crystal  case  method  remark  log10 of the first-order rate constant for reaction of the adsorbed species, in s⁻¹, at 400 °C
non-crystalline SiO$_{2}$ with 4.1 surface OH groups per square nanometer  reaction O-H* + MoOF4 → O-MoOF3* + HF at a full inhibitor layer of acetic acid (bound by AcOH + OH* → C2H3O2* + H2O; 3.4 per nm²), less one molecule per cell,, supercell area 1.45 nm², p$_{gas}$ = 10 Pa  transition-state theory on optB88-vdW//r2SCAN+rVV10  not checked against measurements; one patch of a glass that a learned potential made; the slab has a lower form; with estimated vibrations  5.5